compound	symmetry	theory	average distance between Te and its 3 nearest neighbours [Å]
Sb2OSTe	C2/m, no. 12	r²SCAN+D3(BJ)	2.954